| compound | symmetry | case | functional | remark | formation energy relative to the most stable Pt site in the extreme Ni-rich limit, where a native defect has zero formation energy [eV] | formation energy relative to the most stable Pt site in the extreme Si-rich limit, where a native defect has zero formation energy [eV] | formation energy relative to the most stable Pt site, at the midpoint of the chemical potential range [eV] |
|---|---|---|---|---|---|---|---|
| cubic nickel disilicide | No. 225 | single additional Pt atom, in a Ni site, the original Ni pushed off it | r2SCAN meta-GGA | not checked against measurements; the real crystal may never be dilute in its defects | 2.42 | 3.53 | 2.78 |